{"compound": "Hf4NbCN4", "space_group": "R3m", "system": "neutral H at an interstitial site, 30-atom supercell", "method": "hybrid DFT (HSE06)", "density of electronic states g(E) within roughly 0.4 eV on either side of the Fermi level [states/eV per atom]": 0.256}
{"compound": "Ir3Rh5", "space_group": "P4/mmm", "system": "(110) surface, 9.5 Å film", "method": "hybrid DFT (HSE06)", "remark": "doubtful", "density of electronic states g(E) within roughly 0.2 eV on either side of the Fermi level [states/eV per atom]": 0.857}
{"compound": "intermetallic CoAuSn6", "space_group": "R-3", "method": "DFT-PBEsol", "volume per atom [Å³/atom]": 23.5}
{"compound": "intermetallic Ga3Bi", "space_group": "P6_3/mmc", "system": "(10-10) slab, t_film = 17.1 Å", "method": "PBEsol+D3(BJ)", "remark": "doubtful: it includes the strain energy of another functional's geometry", "surface energy [J/m²]": 0.80}
{"compound": "platinum gallium sulfide PtGaS", "space_group": "P2_1", "system": "(100) slab, t_film = 11.0 Å", "method": "DFT (LDA)", "E_vac − E_VBM [eV]": 5.36}
{"compound": "lanthanum iodide LaI3", "space_group": "Cmcm", "system": "sheet, 3-layer-thick film", "method": "r2SCAN+D3(BJ)", "CBM depth below vacuum [eV]": 3.91}
{"compound": "Cu2SiS3", "system": "(010) film, about 11 Å thick (on the ordered crystal's own axes), with Te for the outermost S", "method": "WC", "density of electronic states g(E) within roughly 0.2 eV on either side of the Fermi level [states/eV per atom]": 0.162}
{"compound": "manganese chloride MnCl4", "space_group": "P2/c", "method": "r2SCAN+rVV10", "largest single-site spin moment (m_max) [μB]": 2.827}
{"compound": "Sc7Hf2", "space_group": "P-31m", "system": "neutral H interstitial, 27-atom cell", "method": "rev-vdW-DF2", "density of electronic states g(E) within roughly 0.4 eV on either side of the Fermi level [states/eV per atom]": 1.535}
{"compound": "Ca2RuRh3Si4", "space_group": "P-4m2", "system": "neutral Rh interstitial, 30-atom cell, from the pure elements", "method": "MACE-MPA-0 (machine-learned potential)", "ΔE_f [eV]": 0.99}
{"compound": "intermetallic W3Cr", "space_group": "Fm-3m", "system": "vanadium incorporated on the Cr sublattice, 1 out of 8", "method": "DFT-PBEsol", "density of electronic states g(E) within roughly 0.4 eV on either side of the Fermi level [states/eV per atom]": 0.575}
{"compound": "CuBC4N4", "space_group": "P-43m", "system": "Al incorporated on the Cu sublattice, 1 out of 4", "method": "TASK", "cell spin magnetic moment [μB]": 1.998, "largest single-site spin moment (m_max) [μB]": 0.173}
{"compound": "intermetallic LaY2Fe9", "space_group": "R-3m", "system": "neutral Fe-site vacancy (site 1 of 3), 36-atom supercell", "method": "DFT-PBEsol", "average outward breathing displacement of the defect's nearest neighbours [Å]": 0.071, "max. displacement of host atoms [Å]": 0.095}
{"compound": "iron cobalt nickel sulfide FeCoNi4S8", "space_group": "I-4m2", "system": "Bi incorporated on the S sublattice (next to 1 Co and 3 Ni), 1 out of 16", "method": "v2-sregTM", "density of electronic states g(E) within roughly 0.4 eV on either side of the Fermi level [states/eV per atom]": 0.557}
{"compound": "scandium iridium rhodium boride Sc2Ir3Rh3B4", "space_group": "P2/m", "system": "Ru incorporated on the Ir sublattice (site 1 of 2), 1 out of 6", "method": "DFT (LDA)", "remark": "doubtful: it includes the strain energy of another functional's geometry", "substitution energy E_sub [eV]": 0.18}
{"compound": "iridium gallium oxide IrGa2O6", "system": "(010) film, ca. 10 Å thick, in the ordered crystal's own setting", "method": "DFT-PBEsol", "calculated E_g [eV]": 0.00}
{"compound": "ordered In2Se0.5S0.5", "space_group": "C2/m", "method": "MS-B86bl", "remark": "doubtful: it includes the strain energy of another functional's geometry", "formation energy per atom [eV/atom]": -0.23}
{"compound": "niobium vanadium nitride Nb2VN3", "space_group": "R32", "system": "neutral vanadium-on-Nb antisite defect, 24-atom supercell", "method": "DFT-PBEsol", "density of electronic states g(E) within roughly 0.4 eV on either side of the Fermi level [states/eV per atom]": 0.208}
{"compound": "Al2B4AsP3Sb2", "space_group": "Cm", "method": "hybrid DFT (HSE06)", "formation energy per atom [eV/atom]": -0.07}
{"compound": "intermetallic Y5Ir2Pb", "space_group": "Fmmm", "system": "neutral Ir-site vacancy (site 2 of 2), 32-site supercell, all Δμ = 0 relative to the elemental phases", "method": "DFT (r2SCAN)", "ΔE_f [eV]": 2.44}
{"compound": "CdI2-type TiTe2", "system": "Ge incorporated on the Ti sublattice, 1 out of 9", "method": "rVV10", "density of electronic states g(E) within roughly 0.4 eV on either side of the Fermi level [states/eV per atom]": 0.526}
{"compound": "BiSbTe3", "space_group": "P21/m", "system": "sheet, 2 layers", "method": "HSE06@PBE", "E_vac − E_VBM [eV]": 5.07}
{"compound": "intermetallic NbCoAl5", "space_group": "P4/mmm", "system": "neutral Co-on-Al antisite defect (11-fold site), 28-site supercell, all Δμ = 0 relative to the elemental phases", "method": "TM", "remark": "doubtful: it includes the strain energy of another functional's geometry", "ΔE_f [eV]": 0.07}
{"compound": "Sc4SbTe3", "space_group": "I4/mmm", "system": "(100) slab, t_film = 8.7 Å", "method": "hybrid DFT (HSE06)", "remark": "doubtful: it includes the strain energy of another functional's geometry", "surface energy [J/m²]": 0.39}
{"compound": "lanthanum nickel gallium silicide La2Ni4GaSi3", "space_group": "P-4m2", "system": "neutral Ni-site vacancy (site 3 of 3), 30-site supercell, all Δμ = 0 relative to the elemental phases", "method": "DFT-PBEsol", "ΔE_f [eV]": 1.52}
{"compound": "Mg2Hf2Pt4Sb3As", "space_group": "C2", "method": "mBEEF", "remark": "doubtful: it includes the strain energy of another functional's geometry", "formation energy per atom [eV/atom]": -1.01}
{"compound": "2H-MoS2", "space_group": "P63/mmc", "system": "Li substituting for Mo, 1 in 8", "method": "rVV10", "calculated E_gap (HOMO-LUMO) [eV]": 0.000}
{"compound": "TlAsS2", "space_group": "P-1", "system": "sheet, 2-layer-thick film", "method": "HSE12", "calculated direct band gap [eV]": 2.308, "expt.": "bulk TlAsS2 (lorandite, P21/c): band gap = 1.8 eV"}
{"compound": "hafnium zirconium niobium telluride HfZr2NbTe8", "space_group": "P-1", "system": "neutral Te-on-Zr antisite defect, 24-atom supercell", "method": "r2SCAN+D3(BJ)", "density of electronic states g(E) within roughly 0.4 eV on either side of the Fermi level [states/eV per atom]": 0.377}
{"compound": "Ag3Cu", "space_group": "P4/nmm", "system": "neutral Cu vacancy, 32-atom cell", "method": "DFT (r2SCAN)", "density of electronic states g(E) within roughly 0.4 eV on either side of the Fermi level [states/eV per atom]": 0.275}
{"compound": "NaLiMnI2Br2", "space_group": "C2", "method": "PBE0-1/3", "total magnetic moment per atom [μB/atom]": 0.71}
{"compound": "Ti5Al2C3 MAX phase", "system": "Si incorporated on the Al sublattice, 1 out of 8", "method": "DFT (r2SCAN)", "a-axis length [Å]": 3.063, "c-axis lattice parameter [Å]": 48.15, "avg. dopant–NN distance (12 neighbors) [Å]": 2.945, "volume change per atom [%]": -0.825}